Computed values

At the r²SCAN level, YMnAl4 in Pmma shows a shortest Mn–Al bond length of 2.36 angstrom and a shortest Y–Mn bond length of 2.92 angstrom.
According to r²SCAN, La2MgRh4Ga3 in P-4m2 has a shortest Rh–Ga bond length of 2.48 angstrom, a shortest Mg–Rh bond length of 2.58 angstrom and a shortest La–Rh bond length of 3.25 angstrom.
According to r²SCAN, CrMn₂Ru₅ in Cm has a shortest Cr–Ru bond length of 2.59 angstrom, a NN Ru–Ru separation of 2.62 angstrom and a shortest Mn–Ru bond length of 2.64 angstrom.
According to r²SCAN, SrHgRuO₅ in P6₃/m has a shortest Ru–O bond length of 1.76 angstrom, a shortest Hg–O bond length of 2.04 angstrom and a shortest Sr–O bond length of 2.60 angstrom.
According to r2SCAN+U+rVV10, CsHoMnCl₆ in P312 has a shortest Mn–Cl bond length of 2.55 angstrom, a shortest Ho–Cl bond length of 2.62 angstrom and a shortest Cs–Cl bond length of 3.43 angstrom.
At the r²SCAN level, Na₂TiTe₃O₁₂ in C2/m shows a shortest Te–O bond length of 1.87 angstrom, a shortest Ti–O bond length of 1.93 angstrom and a shortest Na–O bond length of 2.48 angstrom.
At the r²SCAN level, Mg₂CuZn₃ in P6₃/mmc shows a NN Zn–Zn separation of 2.52 angstrom, a shortest Cu–Zn bond length of 2.55 angstrom and a shortest Mg–Zn bond length of 2.95 angstrom.
At the r²SCAN level, YScSi₂ in Amm2 shows a NN Si–Si separation of 2.46 angstrom, a shortest Sc–Si bond length of 2.86 angstrom and a shortest Y–Si bond length of 2.87 angstrom.
According to r²SCAN, Rb₂LiZnF₆ in R-3m has a shortest Zn–F bond length of 1.92 angstrom, a shortest Li–F bond length of 1.98 angstrom and a shortest Rb–F bond length of 2.92 angstrom.
According to r²SCAN, Ti₂IrPtCu₂In₂ in P-4m2 has a shortest Ti–Cu bond length of 2.70 angstrom, a shortest Ti–Ir bond length of 2.70 angstrom, a shortest Cu–In bond length of 2.72 angstrom and a shortest Pt–In bond length of 2.72 angstrom.
According to r2SCAN+rVV10, Na2LaAcS4 in P2/m has a shortest La–S bond length of 2.90 angstrom, a shortest Na–S bond length of 2.96 angstrom and a shortest Ac–S bond length of 2.97 angstrom.
At the r²SCAN level, Rh2PdIn3 in P4/mmm shows a shortest Rh–In bond length of 2.78 angstrom and a shortest Pd–In bond length of 2.83 angstrom.